Simulation summary

Formula & Symmetry & Method & Bulk modulus B [GPa] \\
\hline
Ni3Fe3Cu2 & No. 65 & PET-OMat-S (machine-learned potential) & 161 \\
CrFePd3Pt3 & No. 38 & MACE-MPA-0 (machine-learned potential) & 202 \\
Sb6S4Se2Te3 & No. 8 & PET-MAD-S 1.6+D3(BJ) (machine-learned potential) & 30 \\
Ta2WSi2 & No. 127 & DFT-PBEsol & 239 \\